Calculated properties

crystal, space group, case, method, remark, result
MnIn, P6/mmm, -, HISS, -, "near-Fermi-level density of states (DOS, window half-width ≈ 0.2 eV) 0.349 states/eV per atom; spin polarisation of the electronic states near the Fermi level -14.32 %; largest local spin magnetic moment μ_spin 4.438 μ_B"
1T-palladium ditelluride, -, -, BEEF-vdW, -, "near-Fermi-level density of states (DOS, window half-width ≈ 0.2 eV) 0.504 states/eV per atom; mean Fermi velocity ⟨v_F⟩ 6.357 10⁵ m/s"
CoTiGe, "P6̄2m, no. 189", -, r2SCAN+rVV10, -, "near-Fermi-level density of states (DOS, window half-width ≈ 0.2 eV) 0.588 states/eV per atom; spin polarisation of the electronic states near the Fermi level 12.81 %; largest local spin magnetic moment μ_spin 0.638 μ_B"
IrNiGe, P4/nmm, -, r2SCAN, -, "near-Fermi-level density of states (DOS, window half-width ≈ 0.2 eV) 0.890 states/eV per atom; isotropically averaged Drude plasma energy 3.667 eV; ħω_p,ab 3.531 eV; Drude ħω_p (c-axis component) 3.925 eV; ρ × λ (directional average) 10.54 10⁻¹⁶ Ω m²; ρλ figure of merit for basal-plane transport 11.64 10⁻¹⁶ Ω m²"
In₄Au₂Ni, "R3̄m, no. 166", -, MS1, -, "near-Fermi-level density of states (DOS, window half-width ≈ 0.2 eV) 0.402 states/eV per atom"
Sc4As3Se, Cmmm, -, r2SCAN, -, "near-Fermi-level density of states (DOS, window half-width ≈ 0.2 eV) 0.243 states/eV per atom"
Pd₅Mn, "P6̄2m, no. 189", +4.5% shear strain between [1-100] and [11-20], vdW-DF2, not the ground state, "near-Fermi-level density of states (DOS, window half-width ≈ 0.2 eV) 1.099 states/eV per atom; spin polarisation of the electronic states near the Fermi level 11.31 %; largest local spin magnetic moment μ_spin 4.061 μ_B"
GaBa₂Si₃, "Pmm2, no. 25", -, mBEEF, -, "near-Fermi-level density of states (DOS, window half-width ≈ 0.2 eV) 0.430 states/eV per atom"